DFT results

Q: What does r2SCAN+rVV10 give for NaCuTeSe₃ (No. 11)?
A: The N(EF) with SOC is 0.12 per eV per atom.

Task: estimate the DFT (r2SCAN) result for NbVPd₄ (No. 47).
Answer: density of states at the Fermi energy 0.64 per eV per atom